r2SCAN run on pyrochlore Hg2Ta2O7 finished: net spin moment = 0.00 μ_B/atom
r²SCAN+rVV10 run on NH4VO3 (#57) finished: computed band gap = 3.48 eV
r2SCAN run on Ni2Po2F (#166) finished: computed band gap = 0.00 eV
PBEsol run on SrPb5Sn2 (#139), wavelength: 532, thickness: 10 finished: metric chroma (C*) = 3, integrated solar absorptance A_sol of an optically flat surface = 18 %, visible light transmittance of a film 10 nm thick = 17 %, hyperbolic bandwidth = 0.00 eV, difference in %R between polarizations (λ = 532 nm) = 1 points
r²SCAN+rVV10 run on Hg3O (#2) finished: net spin moment = 0.00 μ_B/atom
r2SCAN run on ThN6 (#176) finished: transparency bandwidth above the lowest plasmon energy = 0.27 eV, hyperbolic bandwidth = 0.00 eV, metric chroma (C*) = 20, lightness in CIE L*a*b* colour space = 72, a* (CIE 1976 L*a*b*) = -7, b* = 19
r2SCAN run on AsO (#14) finished: net spin moment = 0.00 μ_B/atom
r2SCAN run on Nb3N5 (Cmcm) finished: volume per atom = 12.8 Å³ per atom
DD-r²SCANH with spin-orbit coupling run on GeHPO3·H2O (#1) finished: smallest vertical gap relative to the band gap Eg, both from DD-r2SCANH = 0.47 eV
G0W0 with spin-orbit coupling run on hexagonal Rb2GeF6 (#186) finished: computed band gap = 11.46 eV
r²SCAN+rVV10 run on rock-salt PbTe, (100) surface finished: VBM depth below vacuum = 4.74 eV; vs measured: PbTe (Fm-3m): ionisation energy 5 eV (photoemission threshold)
r2SCAN run on Na2TaNbS4 (#51) finished: volume per atom = 17.8 Å³ per atom
r2SCAN run on hexagonal Y2O2S (#164) finished: electronic dielectric permittivity εel (r2SCAN meta-GGA) = 4.72
r2SCAN run on InGaSeS (P63mc) finished: electron band mass = 0.16 m_e
r²SCAN+rVV10 run on Li2Si7O15 (Aem2) finished: volume per atom = 13.3 Å³ per atom
r2SCAN run on B3AsSe6 (P31m) finished: E_f = -0.05 eV/atom
r2SCAN run on Na2PdF6 (P321) finished: computed band gap = 2.79 eV
r²SCAN+rVV10 run on K4PdAuH8 (#12) finished: density = 3.03 g cm⁻³, energy relative to competing phases = 48 meV atom⁻¹, cohesive energy of the solid = 2.44 eV/atom, DOS at EF = 0.23 per eV per atom
linear response in PBEsol run on C15 HfMo2 finished: EPC constant λ = 0.28
r²SCAN, averaged at 300 K run on rock-salt AgCl finished: average hole effective mass = 0.81 m_e
PBEsol run on LiIr2Ga (#225) finished: electron-phonon-coupling-weighted log-average phonon energy = 9.0 meV, clean-limit London penetration depth = 30 nm, clean-limit coherence length = 341 nm, spread of SC gap Δ(k) over the FS = 75 %, λ⟨ω²⟩ = 107 meV², superconducting thermodynamic critical field Bc at T = 0 K = 25 mT
r²SCAN+rVV10 run on KTiPSe5 (#12) finished: volume per atom = 27.5 Å³ per atom
r²SCAN+rVV10 run on CsAgICl (#36) finished: volume per atom = 34.4 Å³ per atom
HSE06 run on Ag2BeTe2 (#115) finished: computed Eg^dir = 1.01 eV